| Formula | Symmetry | Case | Functional | E$_{surf}$ [J/m2] |
|---|---|---|---|---|
| Ba2Cu2O3 | C2/m | (201) surface | DFT (r2SCAN) | 0.61 |